Computed values

compound & symmetry & method & remark & E$_{mix}$ (ref. Pd$_2$Ge and Ni$_2$Ge, both P$\bar{6}$2m) [meV atom⁻¹] \\
\hline
Ni2Pd4Ge3 & Amm2 & optB86b-vdW & doubtful: it includes the strain energy of another functional's geometry & 71.85 \\